Computed values

HSE run on IrPd2Te6(10-10) slab in P-31m, 12.3 Å film finished: work function φ = 4.9 eV
r²SCAN run on CaPd4Ge2(001) slab in P42/mnm, 9.6 Å film finished: work function φ = 4.1 eV
GGA-PBEsol run on FeRh2Ge, (100) film, about 8 Å thick (on the ordered crystal's own axes), with Ru for the outermost Fe finished: work function φ = 4.8 eV
LDA run on Cr2ZrS4, (001) film, about 11 Å thick (on the ordered crystal's own axes), with O for the outermost S finished: work function φ = 5.4 eV
SG4 run on MgLaCuGa2(100) slab in I-4m2, 8.5 Å film finished: work function φ = 3.1 eV
GGA-PBEsol run on TaCrAlC in P63mc, (10-10) surface, 12.9 Å film finished: work function φ = 4.2 eV
GGA-PBEsol run on In2GaN3(10-10) slab in P-3m1, 8.3 Å film finished: work function φ = 5.1 eV
LDA run on ZrTiAs(100) slab in I4/mmm, 3.7 Å film finished: work function φ = 3.9 eV
HSE03+SOC run on Sc3SiN, (100) film, about 9 Å thick (on the ordered crystal's own axes), with In for the outermost Sc finished: work function φ = 3.9 eV
r²SCAN+D4 run on ordered LaP0.2Sb0.8(001) slab in I4/mmm, 15.9 Å film finished: work function φ = 3.8 eV
r²SCAN run on MgZrPd2, (110) film, about 9 Å thick, with Sn for the outermost Mg finished: work function φ = 4.2 eV
r²SCAN+rVV10 run on ordered W1.5Mo0.5Cr(101) slab in P4/mmm, 8.7 Å film finished: work function φ = 4.3 eV
GGA-PBEsol run on half-Heusler TmPtSb(110) slab, 4.6 Å film finished: work function φ = 3.4 eV
GGA-PBEsol run on Ni3Ga2Al(11-20) slab in P-3m1, 8.1 Å film finished: work function φ = 4.8 eV
r²SCAN run on ScCuIn(11-20) slab in P63/mmc, 9.0 Å film finished: work function φ = 4.3 eV
r²SCAN run on Zr2PdNi2, (100) film, about 10 Å thick (on the ordered crystal's own axes) finished: work function φ = 3.7 eV
r²SCAN run on MoRu7 in P-6m2, (11-20) surface, 5.4 Å film finished: work function φ = 4.4 eV
GGA-PBEsol run on TiTaZnC, (11-20) film, about 9 Å thick (on the ordered crystal's own axes), with Hf for the outermost Ti finished: work function φ = 3.2 eV
HSE run on ScNi2Al2(100) slab in P4/nmm, 7.6 Å film finished: work function φ = 4.1 eV
GGA-PBEsol run on CaLa(110) slab in P4/nmm, 7.9 Å film finished: work function φ = 2.9 eV
HSE run on ordered TiIn0.8Ga0.2(110) slab in P4/mmm, 6.2 Å film finished: work function φ = 4.3 eV
N12 run on NbVCo2(110) slab in P4/mmm, 7.8 Å film finished: work function φ = 4.0 eV
LDA run on ordered HfSe0.5Te1.5 in Pm, sheet, 3 layers finished: work function φ = 5.1 eV
PBEsol+D3(BJ) run on LiUN2(001) slab in I41/amd, 16.5 Å film finished: work function φ = 1.8 eV